MgCdZn4O6 [Cm], neutral O interstitial, 24-atom cell, from the pure elements; PBEsol; formation energy: 1.57 eV
PtTe [R3̄m], neutral native tellurium interstitial, 28-atom host supercell, Pt-rich regime; rev-vdW-DF2; formation energy: 2.26 eV
ordered Ge₀.₂Si₀.₈ [R3m], neutral native silicon interstitial, 30-atom host supercell, Ge-rich regime; rev-vdW-DF2 (remark: doubtful: it includes the strain energy of another functional's geometry); formation energy: 3.73 eV
ordered InSe₀.₇₅S₀.₂₅ [P3m1], neutral selenium antisite on the sulfur site, 32-atom host supercell, chemical potentials taken from the elemental phases; PET-OMAD-S+D3(BJ) (machine-learned potential); formation energy: 0.29 eV
rhombohedral Al₄C₃ [R3̄m], neutral missing carbon atom (6-fold site), C-rich chemical potentials, 28 atoms per supercell, biaxial ε_∥ = -1.5% in (0001); vdW-DF-cx (remark: doubtful: it includes the strain energy of another functional's geometry); formation energy: 2.83 eV
ordered InP₀.₇₅Sb₀.₂₅ [I4̄2m], neutral hydrogen interstitial, 32-atom host supercell, chemical potentials taken from the elemental phases; PBE+D3(BJ) (remark: doubtful: it includes the strain energy of another functional's geometry); formation energy: 1.51 eV
RbLaS₂ [R3̄m], neutral missing lanthanum atom, 28-atom host supercell, chemical potentials taken from the elemental phases; SevenNet-0 (machine-learned potential); formation energy: 7.81 eV
SrCuP [P6₃/mmc], neutral missing copper atom, 24-atom host supercell, chemical potentials taken from the elemental phases; r2SCAN; formation energy: 0.63 eV